DFT results

1. B5N2SbPAs [Cm]: GFN1-xTB (tight binding) highest phonon frequency at q = 0 for the cell used in the calculation 908.3 cm-1
2. Mg2CdZnSe4 [Amm2]: LDA formation energy from the elements -0.90 eV per atom